Computed values

- hydroxylated (-111) surface of monoclinic HfO2 with 2.3 terminal and 2.3 bridging OH groups per nm², Hf atom (in C4H13HfN2O; bonded to O and 2 N, and to 2 O of the surface) of the adsorbed product of the step O-Hf(NMe2)3* + H2O → O-Hf(NMe2)2(OH)* + HNMe2 (earlier: Hf(NMe2)4 binds at O-H and loses NMe2 as HNMe2), surface coverage 0.76 nm⁻²: PBEsol ΔSCF on r2SCAN+rVV10 geometries (remark: its lab check passed, but had no case like this; its calibration, in a metal, may not carry over; the product may have lower forms; less sure for a transition metal in a compound) binding energy E_b of the hafnium 4f7/2 level with respect to the vacuum level of the surface without adsorbates (calibrated to one measured line) 20.62 eV
- α-quartz SiO2(0001) surface at a geminal hydroxyl coverage of 9.7 nm⁻², Hf atom (bonded to 4 Cl, and to 2 O of the surface) of intact adsorbed HfCl4, surface coverage 0.70 nm⁻²: HSE06 ΔSCF on r2SCAN+rVV10 geometries (remark: its lab check passed, but had no case like this; its calibration, in a metal, may not carry over; less sure for a transition metal in a compound) binding energy E_b of the hafnium 4f7/2 level with respect to the vacuum level of the surface without adsorbates (calibrated to one measured line) 22.92 eV
- clean β-Si3N4(10-10) surface, Hf atom (in Cl2Hf; bonded to 2 Cl, and to 3 N of the surface) of reacted HfCl4 (split into Cl2Hf (on N and Si) and 2 × Cl (on Si)), surface coverage 0.76 nm⁻²: r2SCAN ΔSCF on r2SCAN+rVV10 geometries (remark: its lab check passed, but had no case like this; its calibration, in a metal, may not carry over; other products may be lower; less sure, as electrons probably drifted into a level that the hole pulls down; less sure for a transition metal in a compound) binding energy E_b of the hafnium 4f7/2 level with respect to the vacuum level of the surface without adsorbates (calibrated to one measured line) 22.92 eV